LuNbO4 (P2/c), holes; HSE06 + SOC; Seebeck coefficient α for a doping density of 1e+18/cm³ at 300 K 586 μV/K; Seebeck coefficient α for a doping density of 1e+19/cm³ at 300 K 389 μV/K; Seebeck coefficient α for a doping density of 1e+20/cm³ at 300 K 202 μV/K; Seebeck coefficient α for a doping density of 1e+21/cm³ at 300 K 79 μV/K
ZrCuSiAs-type LaMnAsO (P4/nmm); r2SCAN + SOC; orbital moment per Mn atom (M ∥ c) 0.017 μ_B; orbital contribution to the Mn magnetic moment with spins oriented along the a axis 0.015 μ_B